DFT results

Task: estimate the PBEsol+DMFT result for Zr₂NiBiP in #194.
Answer: largest lasting moment of a d shell in the paramagnet 0.048 μB, largest instantaneous moment of a d shell 0.996 μB and mass enhancement of the quasiparticles 1.038

Task: estimate the PBEsol+DMFT result for FeNiAl₂ in #123.
Answer: largest lasting moment of a d shell in the paramagnet 0.263 μB, largest instantaneous moment of a d shell 1.620 μB and mass enhancement of the quasiparticles 1.353

Task: estimate the PBEsol+DMFT result for Cd3MnS3Se in Amm2 (-1% biaxial strain in the (001) plane).
Answer: largest lasting moment of a d shell in the paramagnet 4.785 μB and largest instantaneous moment of a d shell 4.807 μB

Q: What does PBEsol+DMFT give for NbSn₃Se₆Te₂ in #156?
A: The largest lasting moment of a d shell in the paramagnet is 0.378 μB, the largest instantaneous moment of a d shell is 1.724 μB and the mass enhancement of the quasiparticles is 1.108.

Q: What does PBEsol+DMFT give for Y₂Hf₂Rh₃ in #166?
A: The largest lasting moment of a d shell in the paramagnet is 0.000 μB, the largest instantaneous moment of a d shell is 1.227 μB and the mass enhancement of the quasiparticles is 1.020.

Q: What does PBEsol+DMFT give for Na₂LiMnH₆ in #164?
A: The largest lasting moment of a d shell in the paramagnet is 2.209 μB and the largest instantaneous moment of a d shell is 2.490 μB.

Task: estimate the PBEsol+DMFT result for CoSn₂ in #140 (-0.8% biaxial strain in the (100) plane).
Answer: largest lasting moment of a d shell in the paramagnet 0.171 μB, largest instantaneous moment of a d shell 1.388 μB and mass enhancement of the quasiparticles 1.346

Q: What does PBEsol+DMFT give for Ba₃FeTa₂O₉ in #164?
A: The largest lasting moment of a d shell in the paramagnet is 3.839 μB and the largest instantaneous moment of a d shell is 3.865 μB.

Task: estimate the PBEsol+DMFT result for Fe4CoZn5 in P4/mmm.
Answer: largest lasting moment of a d shell in the paramagnet 1.895 μB and largest instantaneous moment of a d shell 2.322 μB

Q: What does PBEsol+DMFT give for FeGa₁₂ in #204?
A: The largest lasting moment of a d shell in the paramagnet is 0.506 μB, the largest instantaneous moment of a d shell is 1.901 μB and the mass enhancement of the quasiparticles is 1.252.

Q: What does PBEsol+DMFT give for VGaF3 in Pm-3m?
A: The largest lasting moment of a d shell in the paramagnet is 2.947 μB and the largest instantaneous moment of a d shell is 2.990 μB.

Task: estimate the PBEsol+DMFT result for Ta₂Co₂Al in #127.
Answer: largest lasting moment of a d shell in the paramagnet 0.135 μB, largest instantaneous moment of a d shell 1.424 μB and mass enhancement of the quasiparticles 1.203